Relaxed structures from a DFT study of these cases:
- C on N's site with added H near the interface of SiO2 on the polar faces of GaN
- C on N's site near the interface of SiO2 on the polar faces of GaN

They can include metastable forms and reference structures, such as a clean host or a free molecule. Learned potentials proposed many of the starting structures, and made any amorphous part.

A periodic cell (CGa79H6N74O73Si33, charge +1, net moment 2 μB), relaxed in r2SCAN:
266
Lattice="11.4786 0 0 -0.4415 11.4701 0 0.483 -0.349 25.1699" pbc="T T T"
N 2.308 8.861 0.433
N 8.464 7.216 0.505
N 4.598 11.127 0.602
N 9.387 4.195 0.697
N 6.253 4.895 0.744
N 3.228 5.746 0.716
N 0.125 6.494 0.708
N 5.414 8.024 0.683
N 1.894 0.475 0.846
N 1.017 3.48 0.845
N 10.715 9.578 0.82
N 7.725 10.37 0.842
N 10.32 1.2 0.902
N 7.199 1.939 0.896
N 4.115 2.736 0.966
Ga 10.261 7.749 1.237
Ga 4.076 9.36 1.21
Ga 3.723 0.896 1.344
Ga 11.131 4.753 1.347
Ga 8.02 5.447 1.252
Ga 1.885 7.076 1.256
Ga 7.2 8.563 1.312
Ga 1.035 10.102 1.309
Ga 6.761 0.126 1.379
Ga 8.981 2.442 1.423
Ga 2.768 4.01 1.433
Ga 5.002 6.217 1.365
Ga 0.569 1.716 1.493
Ga 5.884 3.201 1.52
Ga 9.46 10.901 1.486
N 8.067 5.508 3.25
N 1.905 7.056 3.247
N 10.262 7.789 3.232
N 4.095 9.327 3.218
N 6.753 0.133 3.344
N 3.683 0.903 3.332
N 11.157 4.734 3.311
N 4.992 6.265 3.314
N 7.189 8.55 3.27
N 1.027 10.081 3.277
N 0.587 1.688 3.418
N 8.954 2.444 3.383
N 5.873 3.204 3.441
N 2.772 3.988 3.37
N 9.421 10.855 3.414
Ga 9.385 4.247 3.934
Ga 3.221 5.78 3.945
Ga 0.126 6.533 3.89
Ga 8.515 7.281 3.905
Ga 5.416 8.06 3.915
Ga 2.352 8.825 3.923
Ga 10.749 9.551 3.935
Ga 1.916 0.386 3.958
Ga 10.293 1.179 4.015
Ga 7.193 1.91 4.005
Ga 4.087 2.689 4
Ga 1.005 3.483 3.989
Ga 6.326 5.011 3.967
Ga 7.638 10.327 3.959
Ga 4.545 11.088 3.954
N 1.898 0.386 5.919
N 7.174 1.922 5.948
N 1.004 3.465 5.928
N 9.388 4.24 5.889
N 6.319 5.01 5.933
N 3.237 5.765 5.899
N 0.131 6.526 5.874
N 8.516 7.302 5.867
N 5.427 8.051 5.896
N 2.352 8.832 5.892
N 10.753 9.566 5.895
N 7.636 10.331 5.922
N 4.546 11.093 5.925
N 10.289 1.167 5.968
N 4.083 2.7 5.957
Ga 8.94 2.454 6.525
Ga 11.155 4.734 6.517
Ga 8.098 5.534 6.547
Ga 1.911 7.042 6.5
Ga 10.277 7.801 6.52
Ga 9.415 10.822 6.536
Ga 6.753 0.132 6.564
Ga 3.654 0.896 6.555
Ga 0.598 1.675 6.561
Ga 5.862 3.224 6.563
Ga 2.754 3.998 6.557
Ga 4.991 6.274 6.577
Ga 7.187 8.554 6.552
Ga 4.113 9.313 6.569
Ga 1.02 10.085 6.57
N 1.924 7.04 8.433
N 6.755 0.134 8.527
N 3.637 0.892 8.51
N 0.605 1.662 8.524
N 8.916 2.424 8.46
N 5.827 3.216 8.514
N 2.709 4.005 8.505
N 11.135 4.705 8.47
N 4.981 6.265 8.549
N 10.261 7.803 8.482
N 7.18 8.572 8.527
N 4.123 9.307 8.549
N 9.432 10.8 8.493
C 7.993 5.497 8.555
N 1.015 10.087 8.554
Ga 10.277 1.153 9.022
Ga 0.153 6.516 8.999
Ga 7.151 1.941 9.142
Ga 4.034 2.713 9.079
Ga 9.391 4.16 9.141
Ga 2.333 8.789 9.148
Ga 4.537 11.122 9.134
Ga 1.906 0.389 9.237
Ga 0.977 3.444 9.2
Ga 3.199 5.764 9.192
Ga 8.508 7.342 9.203
Ga 5.451 8.021 9.217
Ga 10.753 9.546 9.217
Ga 7.671 10.354 9.174
Ga 6.226 4.958 9.317
N 10.223 1.176 10.896
N 0.219 6.516 10.862
N 3.974 2.75 10.962
N 7.113 1.95 11.089
N 9.354 4.193 11.072
N 3.216 5.759 11.114
N 2.366 8.792 11.096
N 7.734 10.36 11.118
N 4.525 11.143 11.118
N 0.888 3.421 11.219
N 8.504 7.27 11.172
N 5.475 8.042 11.236
N 1.918 0.4 11.29
N 6.186 4.936 11.305
N 10.783 9.48 11.254
Ga 4.118 9.335 11.501
Ga 11.105 4.844 11.615
Ga 6.787 0.152 11.712
Ga 0.421 1.561 11.728
Ga 8.906 2.399 11.681
Ga 10.348 7.586 11.685
Ga 9.529 10.899 11.695
Ga 3.736 1.037 11.76
Ga 5.702 3.101 11.77
Ga 2.71 3.992 11.81
Ga 7.999 5.442 11.775
Ga 1.885 6.998 11.796
Ga 7.251 8.616 11.9
Ga 1.091 10.029 11.929
Ga 4.895 6.265 11.994
O 10.618 6.052 13.05
O 10.962 0.334 13.188
O 4.874 2.028 13.221
H 2.718 3.932 13.334
H 1.659 6.93 13.303
O 6.65 -0.175 13.449
O 8.93 1.983 13.44
O 8.18 5.304 13.558
O 7.408 8.929 13.687
O 1.47 9.778 13.669
O 4.801 6.386 13.807
Si 9.599 5.58 14.25
Si 9.824 0.928 14.267
Si 7.078 10.349 14.417
O 8.508 11.11 14.745
Si 4.96 2.423 14.829
O 6.058 3.638 14.867
O 10.147 4.243 14.942
O 3.151 8.08 14.908
Si 2.388 9.505 14.954
O 3.558 10.645 14.954
Si 3.926 6.68 15.139
O 3.509 2.911 15.341
O 2.82 5.485 15.326
O 9.625 6.83 15.274
O 10.584 1.682 15.472
O 5.444 1.198 15.75
O 0.983 3.505 15.68
O 6.106 10.235 15.719
Si 10.896 3.211 15.937
Si 2.494 4.023 15.943
O 7.371 5.849 16.021
Si 4.742 11.078 15.986
Si 6.776 4.322 16.16
O 1.539 9.59 16.311
Si 8.519 6.952 16.439
O 4.782 6.8 16.547
O 8.192 8.531 16.649
O 7.904 3.303 16.696
O 10.502 9.882 16.853
O 5.617 4.452 17.291
O 10.348 3.368 17.467
O 2.623 4.11 17.526
Si 0.493 9.604 17.516
Si 9.024 9.658 17.488
O 4.226 10.804 17.49
O 8.107 10.979 17.674
Si 5.269 5.941 17.861
O 9.118 6.475 17.864
Si 8.817 3.211 18.044
O 0.525 8.173 18.297
O 0.906 10.802 18.543
O 6.604 6.436 18.683
O 8.577 1.824 18.817
Si 2.745 4.87 18.929
O 4.063 5.821 18.923
Si 4.874 -0.169 19.021
Si 8.008 0.324 18.985
O 9.378 9.203 19.01
O 6.416 0.288 19.134
O 8.352 4.368 19.088
Si 8.137 5.977 19.061
O 1.456 5.809 19.203
O 3.983 1.166 19.276
Si 0.993 7.309 19.591
O 2.901 3.665 19.973
O 4.03 10.058 20.007
Si 1.191 -0.132 20.073
O 2.271 8.055 20.24
O 1.639 1.408 20.293
Si 3.12 2.104 20.29
O 8.143 11.086 20.332
Si 9.427 10.111 20.361
O 8.602 6.627 20.456
O 10.692 11.106 20.497
O 11.235 7.151 20.648
Si 2.873 9.385 20.938
O 1.684 10.474 21.065
Si 9.772 7.374 21.293
O 9.468 8.957 21.479
O 3.959 2.192 21.668
O 5.37 0.046 22.322
O 3.257 8.943 22.464
Si 4.839 1.48 22.797
O 9.672 6.759 22.818
O 5.738 8.963 23.403
O 4.929 4.469 23.504
O 11.073 4.589 23.536
O 1.133 7.65 23.5
O 6.054 2.242 23.57
O 9.78 2.228 23.62
O 8.374 4.423 23.632
O 2.334 5.038 23.56
O 6.981 6.563 23.65
O 1.132 1.198 23.729
O 7.796 -0.239 23.803
O 4.283 6.911 23.794
O 8.322 8.639 23.833
Si 2.298 8.706 23.768
Ga 5.61 10.703 23.771
O 9.922 10.654 23.824
O 3.715 1.025 23.948
Ga 0.77 5.902 23.91
Si 8.536 7.053 23.931
O 1.642 10.201 23.876
Si 9.801 3.77 24.038
Ga 6.615 4.012 23.956
Ga 10.866 0.896 24.09
Si 3.784 5.383 24.084
Si 5.742 7.561 24.078
Si 8.453 10.175 24.237
Si 2.32 0.281 24.252
H 7.65 1.559 25.039
H 1.513 3.077 24.991
H 11.144 9.354 24.973
H 4.68 2.412 25.12

A periodic cell (CGa79H6N74O73Si33, charge -1), relaxed in r2SCAN:
266
Lattice="11.4786 0 0 -0.4415 11.4701 0 0.483 -0.349 25.1699" pbc="T T T"
N 2.309 8.868 0.43
N 8.467 7.225 0.505
N 4.604 11.136 0.599
N 9.391 4.201 0.686
N 6.258 4.901 0.731
N 3.231 5.752 0.708
N 0.126 6.498 0.709
N 5.419 8.036 0.678
N 1.898 0.482 0.844
N 1.021 3.487 0.841
N 10.719 9.586 0.819
N 7.731 10.38 0.835
N 10.326 1.207 0.897
N 7.208 1.944 0.883
N 4.121 2.742 0.958
Ga 4.082 9.369 1.221
Ga 8.025 5.452 1.266
Ga 1.888 7.08 1.266
Ga 10.265 7.757 1.254
Ga 7.207 8.573 1.326
Ga 1.038 10.11 1.324
Ga 6.769 0.136 1.391
Ga 3.729 0.904 1.356
Ga 8.987 2.45 1.433
Ga 2.774 4.015 1.437
Ga 11.132 4.757 1.361
Ga 5.008 6.224 1.366
Ga 0.573 1.724 1.503
Ga 5.893 3.205 1.517
Ga 9.464 10.909 1.497
N 8.074 5.513 3.241
N 1.911 7.066 3.241
N 10.267 7.796 3.232
N 4.106 9.337 3.215
N 6.768 0.14 3.343
N 3.693 0.908 3.328
N 11.163 4.741 3.309
N 5 6.277 3.299
N 7.202 8.559 3.269
N 1.035 10.09 3.279
N 0.597 1.697 3.418
N 8.967 2.452 3.376
N 5.886 3.206 3.423
N 2.781 3.996 3.364
N 9.432 10.865 3.414
Ga 3.233 5.792 3.947
Ga 0.131 6.541 3.906
Ga 8.521 7.28 3.935
Ga 5.431 8.067 3.926
Ga 2.364 8.833 3.932
Ga 1.926 0.397 3.97
Ga 10.301 1.19 4.034
Ga 7.21 1.922 4.017
Ga 4.104 2.699 4.001
Ga 1.013 3.494 4.003
Ga 9.389 4.256 3.963
Ga 6.331 5.015 3.977
Ga 10.754 9.558 3.953
Ga 7.651 10.333 3.98
Ga 4.561 11.097 3.965
N 1.917 0.398 5.92
N 7.202 1.934 5.948
N 4.104 2.707 5.943
N 1.02 3.477 5.931
N 9.396 4.25 5.891
N 6.316 5.015 5.9
N 3.248 5.784 5.886
N 0.143 6.539 5.87
N 8.527 7.3 5.872
N 5.45 8.065 5.891
N 2.373 8.842 5.888
N 10.767 9.575 5.899
N 7.659 10.341 5.928
N 4.571 11.104 5.923
N 10.309 1.178 5.973
Ga 2.781 4.012 6.546
Ga 11.155 4.748 6.535
Ga 1.921 7.051 6.508
Ga 10.279 7.803 6.544
Ga 6.784 0.148 6.579
Ga 3.679 0.91 6.552
Ga 0.613 1.687 6.575
Ga 8.968 2.475 6.563
Ga 5.887 3.241 6.566
Ga 8.073 5.524 6.631
Ga 5.013 6.282 6.576
Ga 7.219 8.556 6.582
Ga 4.139 9.321 6.577
Ga 1.037 10.092 6.572
Ga 9.436 10.837 6.562
N 1.941 7.058 8.433
N 6.795 0.158 8.53
N 3.675 0.91 8.5
N 0.639 1.679 8.542
N 8.97 2.433 8.491
N 5.858 3.222 8.507
N 2.767 4.024 8.481
N 11.185 4.724 8.472
N 4.988 6.289 8.532
N 10.3 7.832 8.489
N 7.223 8.598 8.542
N 4.155 9.325 8.547
N 1.05 10.103 8.544
N 9.464 10.826 8.511
C 8.061 5.516 8.579
Ga 0.166 6.535 9.003
Ga 10.298 1.173 9.057
Ga 7.198 1.969 9.145
Ga 4.084 2.737 9.062
Ga 1.024 3.5 9.142
Ga 2.364 8.803 9.14
Ga 4.581 11.142 9.121
Ga 1.953 0.394 9.202
Ga 9.387 4.238 9.15
Ga 6.31 5.004 9.236
Ga 3.239 5.792 9.171
Ga 8.533 7.277 9.204
Ga 5.5 8.028 9.204
Ga 10.777 9.556 9.207
Ga 7.699 10.357 9.186
N 4.022 2.768 10.947
N 0.245 6.537 10.876
N 10.303 1.179 10.963
N 7.162 1.958 11.102
N 9.409 4.18 11.121
N 3.257 5.791 11.096
N 2.402 8.818 11.091
N 7.764 10.378 11.134
N 4.565 11.163 11.096
N 0.971 3.493 11.159
N 8.545 7.294 11.221
N 5.515 8.059 11.237
N 10.824 9.495 11.22
N 1.973 0.415 11.288
N 6.227 4.963 11.291
Ga 0.547 1.665 11.523
Ga 4.163 9.353 11.473
Ga 11.136 4.858 11.614
Ga 6.826 0.163 11.725
Ga 3.794 1.057 11.743
Ga 8.961 2.407 11.726
Ga 5.757 3.133 11.724
Ga 10.375 7.62 11.667
Ga 9.558 10.882 11.738
Ga 2.775 4.03 11.781
Ga 8.049 5.452 11.754
Ga 1.921 7.016 11.782
Ga 7.3 8.626 11.91
Ga 1.102 10.039 11.908
Ga 4.941 6.28 11.972
O 10.69 6.012 13.097
O 4.881 2.017 13.207
O 10.757 0.021 13.335
H 2.759 3.956 13.306
H 1.726 6.939 13.292
O 6.125 11.227 13.445
O 8.878 1.885 13.462
O 8.202 5.305 13.557
O 7.412 8.929 13.716
O 1.421 9.71 13.655
O 4.765 6.397 13.803
Si 9.625 5.549 14.244
Si 9.722 0.811 14.325
Si 6.984 10.311 14.452
Si 4.944 2.392 14.807
O 6.043 3.606 14.876
O 10.113 4.199 14.972
O 3.122 8.073 14.984
Si 2.319 9.478 14.951
O 3.442 10.663 14.973
O 8.301 11.144 14.964
Si 3.899 6.662 15.138
O 3.493 2.885 15.328
O 2.793 5.461 15.336
O 9.63 6.786 15.299
O 10.556 1.618 15.468
O 5.408 1.164 15.744
O 0.959 3.454 15.684
O 5.959 10.135 15.714
Si 10.867 3.142 15.926
Si 2.469 3.988 15.926
O 7.353 5.805 16.039
Si 4.653 11.054 15.982
Si 6.761 4.279 16.165
O 1.449 9.568 16.299
Si 8.505 6.908 16.436
O 4.762 6.75 16.555
O 7.881 3.254 16.71
O 8.144 8.481 16.653
O 10.424 9.889 16.876
O 5.606 4.402 17.305
O 10.332 3.293 17.473
O 2.606 4.064 17.516
Si 0.423 9.604 17.513
Si 8.942 9.63 17.488
O 4.156 10.806 17.501
O 7.994 10.922 17.708
Si 5.248 5.891 17.862
O 9.095 6.445 17.874
Si 8.802 3.16 18.049
O 0.466 8.182 18.314
O 0.857 10.807 18.532
O 6.579 6.384 18.701
O 8.543 1.78 18.837
Si 2.706 4.84 18.91
O 4.04 5.768 18.927
Si 4.808 -0.168 19.024
Si 7.938 0.293 19.013
O 9.303 9.17 19.01
O 8.348 4.327 19.093
Si 8.119 5.935 19.065
O 6.347 0.294 19.169
O 1.423 5.799 19.15
O 3.915 1.166 19.27
Si 0.96 7.29 19.576
O 2.811 3.647 19.978
O 3.963 10.061 20.011
Si 1.134 -0.158 20.072
O 2.252 8.015 20.224
O 1.598 1.372 20.336
Si 3.068 2.092 20.305
Si 9.371 10.082 20.356
O 8.076 11.045 20.356
O 8.585 6.587 20.462
O 10.624 11.096 20.467
O 11.215 7.112 20.646
Si 2.822 9.355 20.934
O 1.597 10.405 21.052
Si 9.754 7.343 21.293
O 9.456 8.928 21.469
O 3.947 2.191 21.656
O 5.348 0.042 22.327
O 3.232 8.921 22.45
Si 4.834 1.484 22.792
O 9.66 6.752 22.822
O 5.731 8.972 23.392
O 6.055 2.249 23.544
O 4.928 4.481 23.493
O 11.072 4.6 23.522
O 2.337 5.059 23.546
O 1.118 7.662 23.508
O 9.798 2.237 23.6
O 8.372 4.411 23.613
O 6.982 6.576 23.647
O 1.133 1.197 23.718
O 7.798 -0.238 23.785
O 4.287 6.921 23.791
O 8.326 8.65 23.823
Si 2.293 8.709 23.779
Ga 5.609 10.712 23.777
O 9.922 10.663 23.806
O 3.707 1.052 23.944
Ga 0.769 5.908 23.924
Si 8.535 7.065 23.942
O 1.661 10.215 23.865
Si 9.803 3.776 24.034
Ga 6.612 4.013 23.959
Ga 10.869 0.902 24.099
Si 3.786 5.394 24.083
Si 5.744 7.574 24.081
Si 8.456 10.184 24.236
Si 2.323 0.292 24.258
H 7.665 1.557 25.027
H 1.515 3.081 24.988
H 11.148 9.359 24.973
H 4.676 2.414 25.113

A periodic cell (CGa79H6N74O73Si33, charge -1), relaxed in r2SCAN:
266
Lattice="11.4786 0 0 -0.4415 11.4701 0 0.483 -0.349 25.1699" pbc="T T T"
N 2.301 8.859 0.43
N 8.458 7.215 0.502
N 4.593 11.124 0.6
N 9.38 4.192 0.684
N 6.248 4.891 0.732
N 3.221 5.742 0.707
N 0.117 6.49 0.706
N 5.409 8.024 0.678
N 1.888 0.472 0.841
N 1.01 3.477 0.839
N 10.709 9.576 0.817
N 7.721 10.369 0.833
N 10.315 1.198 0.896
N 7.197 1.933 0.883
N 4.108 2.731 0.957
Ga 4.072 9.358 1.223
Ga 8.014 5.443 1.265
Ga 1.879 7.071 1.267
Ga 10.255 7.747 1.253
Ga 7.196 8.562 1.325
Ga 1.027 10.099 1.322
Ga 6.758 0.125 1.391
Ga 3.717 0.893 1.357
Ga 8.975 2.441 1.432
Ga 2.762 4.005 1.437
Ga 11.122 4.748 1.358
Ga 4.997 6.213 1.368
Ga 0.563 1.714 1.502
Ga 5.88 3.194 1.517
Ga 9.453 10.899 1.495
N 8.059 5.503 3.239
N 1.897 7.054 3.243
N 10.253 7.784 3.231
N 4.091 9.325 3.216
N 6.752 0.129 3.343
N 3.678 0.897 3.328
N 11.149 4.731 3.306
N 4.984 6.266 3.3
N 7.187 8.548 3.268
N 1.022 10.078 3.277
N 0.582 1.685 3.416
N 8.951 2.442 3.374
N 5.868 3.195 3.423
N 2.766 3.985 3.363
N 9.417 10.853 3.412
Ga 0.116 6.529 3.908
Ga 8.507 7.269 3.933
Ga 5.416 8.055 3.928
Ga 2.348 8.822 3.934
Ga 1.911 0.385 3.971
Ga 10.286 1.179 4.03
Ga 7.192 1.911 4.015
Ga 4.086 2.688 4.005
Ga 0.998 3.483 4.001
Ga 9.375 4.247 3.961
Ga 6.315 5.004 3.975
Ga 3.217 5.778 3.951
Ga 10.74 9.546 3.951
Ga 7.635 10.322 3.978
Ga 4.545 11.086 3.966
N 1.899 0.384 5.918
N 7.179 1.922 5.945
N 4.08 2.694 5.947
N 1 3.465 5.926
N 9.379 4.242 5.887
N 6.295 5.003 5.898
N 3.227 5.767 5.89
N 0.125 6.524 5.873
N 8.509 7.291 5.871
N 5.431 8.052 5.893
N 2.354 8.83 5.891
N 10.751 9.562 5.898
N 7.638 10.329 5.926
N 4.55 11.092 5.925
N 10.289 1.166 5.969
Ga 11.139 4.731 6.541
Ga 1.903 7.037 6.51
Ga 10.262 7.791 6.545
Ga 6.763 0.137 6.578
Ga 3.656 0.897 6.56
Ga 0.596 1.675 6.571
Ga 8.945 2.466 6.552
Ga 5.863 3.23 6.564
Ga 2.754 3.997 6.558
Ga 8.053 5.513 6.626
Ga 4.991 6.267 6.578
Ga 7.2 8.544 6.581
Ga 4.119 9.31 6.578
Ga 1.018 10.081 6.577
Ga 9.418 10.823 6.554
N 1.921 7.043 8.434
N 6.77 0.147 8.531
N 3.648 0.894 8.509
N 0.617 1.662 8.528
N 8.942 2.429 8.474
N 5.829 3.211 8.505
N 2.73 4.004 8.496
N 11.169 4.701 8.48
N 4.961 6.274 8.535
N 10.282 7.818 8.492
N 7.201 8.587 8.541
N 9.444 10.809 8.502
C 8.036 5.508 8.571
N 4.133 9.313 8.55
N 1.028 10.093 8.551
Ga 10.276 1.168 9.028
Ga 0.148 6.515 9.002
Ga 7.174 1.962 9.133
Ga 4.056 2.722 9.067
Ga 9.364 4.233 9.139
Ga 2.34 8.789 9.139
Ga 4.557 11.13 9.126
Ga 1.917 0.391 9.225
Ga 0.989 3.459 9.182
Ga 6.288 4.991 9.233
Ga 3.211 5.772 9.178
Ga 8.512 7.266 9.2
Ga 5.477 8.014 9.2
Ga 10.758 9.543 9.206
Ga 7.679 10.348 9.178
N 10.248 1.177 10.911
N 0.227 6.518 10.873
N 3.993 2.752 10.954
N 7.133 1.955 11.09
N 9.381 4.185 11.108
N 3.228 5.765 11.105
N 2.38 8.797 11.091
N 7.747 10.37 11.132
N 4.545 11.146 11.113
N 0.921 3.43 11.21
N 8.524 7.285 11.216
N 5.495 8.044 11.232
N 10.805 9.488 11.246
N 1.939 0.402 11.291
N 6.207 4.949 11.287
Ga 4.14 9.332 11.469
Ga 11.115 4.835 11.614
Ga 6.808 0.161 11.71
Ga 3.757 1.042 11.74
Ga 0.454 1.582 11.682
Ga 8.931 2.411 11.685
Ga 5.728 3.123 11.725
Ga 10.356 7.599 11.669
Ga 9.548 10.9 11.691
Ga 2.732 3.999 11.794
Ga 8.025 5.445 11.752
Ga 1.897 6.996 11.784
Ga 7.281 8.615 11.899
Ga 1.101 10.029 11.912
Ga 4.92 6.26 11.963
O 10.668 6.021 13.083
O 10.938 0.28 13.215
O 4.875 2.031 13.216
H 2.742 3.948 13.321
H 1.696 6.945 13.296
O 8.926 1.962 13.449
O 6.645 -0.152 13.458
O 8.188 5.314 13.559
O 7.387 8.94 13.701
O 1.462 9.763 13.665
O 4.787 6.385 13.796
Si 9.61 5.571 14.239
Si 9.814 0.902 14.27
Si 7.061 10.358 14.417
Si 4.952 2.419 14.81
O 8.479 11.114 14.801
O 6.051 3.633 14.875
O 3.155 8.085 14.942
Si 2.377 9.501 14.945
O 10.114 4.239 14.987
O 3.532 10.655 14.963
Si 3.925 6.676 15.125
O 3.504 2.91 15.341
O 2.81 5.489 15.338
O 9.627 6.821 15.279
O 10.581 1.665 15.478
O 0.971 3.502 15.686
O 6.082 10.234 15.723
O 5.424 1.203 15.759
Si 10.882 3.193 15.938
Si 2.484 4.02 15.93
O 7.365 5.837 16.038
Si 4.725 11.083 15.98
Si 6.773 4.309 16.161
O 1.523 9.585 16.306
Si 8.519 6.939 16.432
O 4.784 6.783 16.544
O 7.896 3.287 16.708
O 8.179 8.516 16.657
O 10.487 9.88 16.858
O 5.62 4.435 17.303
O 10.347 3.336 17.483
O 2.615 4.097 17.52
Si 0.481 9.601 17.509
Si 9.006 9.651 17.483
O 4.214 10.803 17.491
O 8.089 10.97 17.684
Si 5.267 5.928 17.854
O 9.114 6.468 17.865
Si 8.814 3.197 18.049
O 0.513 8.173 18.301
O 0.898 10.8 18.537
O 6.596 6.425 18.691
O 8.561 1.816 18.835
Si 2.739 4.861 18.917
O 4.058 5.81 18.918
Si 4.86 -0.177 19.018
Si 7.994 0.314 18.995
O 9.362 9.196 19.007
O 6.403 0.278 19.148
O 8.353 4.359 19.093
Si 8.132 5.969 19.058
O 1.452 5.804 19.193
O 3.971 1.159 19.273
Si 0.984 7.302 19.588
O 2.888 3.658 19.967
O 4.014 10.049 20.005
Si 1.182 -0.139 20.067
O 2.263 8.045 20.238
O 1.632 1.401 20.292
Si 3.114 2.098 20.29
O 8.132 11.073 20.34
Si 9.419 10.102 20.358
O 8.595 6.622 20.454
O 10.68 11.104 20.484
O 11.227 7.133 20.643
Si 2.863 9.375 20.942
O 1.668 10.461 21.058
Si 9.767 7.362 21.295
O 9.477 8.948 21.472
O 3.959 2.186 21.661
O 5.349 0.031 22.328
O 3.247 8.931 22.462
Si 4.835 1.471 22.797
O 9.661 6.754 22.817
O 5.733 8.96 23.394
O 4.922 4.47 23.494
O 11.063 4.596 23.521
O 2.331 5.045 23.544
O 1.127 7.649 23.495
O 6.053 2.237 23.554
O 9.793 2.231 23.596
O 8.365 4.406 23.61
O 6.978 6.567 23.645
O 1.126 1.187 23.714
O 7.79 -0.246 23.784
O 4.281 6.91 23.789
O 8.324 8.642 23.818
Si 2.293 8.702 23.779
Ga 5.602 10.699 23.782
O 9.914 10.657 23.807
O 3.701 1.036 23.941
Ga 0.765 5.899 23.923
Si 8.531 7.058 23.938
O 1.646 10.202 23.864
Si 9.795 3.769 24.033
Ga 6.606 4.004 23.961
Ga 10.861 0.895 24.099
Si 3.779 5.382 24.083
Si 5.738 7.562 24.081
Si 8.448 10.176 24.235
Si 2.314 0.28 24.254
H 7.651 1.547 25.028
H 1.505 3.072 24.986
H 11.139 9.35 24.971
H 4.662 2.402 25.112
